Calculations on Nd3InC (Pm-3m) with r²SCAN yield a colour CIELAB (L*) of 76, a colour CIELAB (a*) of 0.00, a colour CIELAB (b*) of -4 and a colour CIELAB (C*) of 4.
Calculations on BaSrCuSi$_{3}$ (No. 69) with r²SCAN yield a colour CIELAB (L*) of 69, a colour CIELAB (a*) of -5, a colour CIELAB (b*) of -1 and a colour CIELAB (C*) of 5.
Calculations on PtCu6Zn2 (C2/m) with r²SCAN yield a colour CIELAB (L*) of 85, a colour CIELAB (a*) of 4, a colour CIELAB (b*) of 10 and a colour CIELAB (C*) of 11.
With r²SCAN, we obtain for Zr2RhGe2 (C2/m) a colour CIELAB (L*) of 77, a colour CIELAB (a*) of 0.00, a colour CIELAB (b*) of 5 and a colour CIELAB (C*) of 5.
With r²SCAN, we obtain for Mg$_{3}$Au$_{4}$Al$_{2}$ (No. 12) a colour CIELAB (L*) of 85, a colour CIELAB (a*) of 2, a colour CIELAB (b*) of 0.00 and a colour CIELAB (C*) of 2.
With r²SCAN, we obtain for Ca2YPt4Ga3 (P-4m2) a colour CIELAB (L*) of 76, a colour CIELAB (a*) of 5, a colour CIELAB (b*) of 1 and a colour CIELAB (C*) of 6.
Calculations on HfRh2Si2 (I4/mmm) with r²SCAN yield a colour CIELAB (L*) of 78, a colour CIELAB (a*) of 0.00, a colour CIELAB (b*) of 9 and a colour CIELAB (C*) of 9.
Calculations on Ta$_{5}$Ru$_{4}$Rh (No. 123) with r²SCAN yield a colour CIELAB (L*) of 78, a colour CIELAB (a*) of -1, a colour CIELAB (b*) of -1 and a colour CIELAB (C*) of 1.
With r²SCAN, we obtain for PdAg4Au4 (I4/mmm) a colour CIELAB (L*) of 85, a colour CIELAB (a*) of -2, a colour CIELAB (b*) of 14 and a colour CIELAB (C*) of 14.
Calculations on CaY2Zr3N6 (C2/m) with r²SCAN yield a colour CIELAB (L*) of 33, a colour CIELAB (a*) of 28, a colour CIELAB (b*) of -28 and a colour CIELAB (C*) of 39.
With r²SCAN, we obtain for Y$_{2}$RuAl$_{3}$ (No. 166) a colour CIELAB (L*) of 76, a colour CIELAB (a*) of 6, a colour CIELAB (b*) of -1 and a colour CIELAB (C*) of 6.
With r²SCAN, we obtain for La$_{2}$Ir$_{4}$SnGe$_{3}$ (No. 115) a colour CIELAB (L*) of 75, a colour CIELAB (a*) of -3, a colour CIELAB (b*) of 6 and a colour CIELAB (C*) of 6.